First-principles data

[MACE-MPA-0 (machine-learned potential)] tetragonal intermetallic WMnCoGa in #139 (remark: doubtful: the cell and its end members may not have kept one structure): energy of mixing from WCo2Ga and WMn2Ga in the P4/mmm structure = 14.58 meV/atom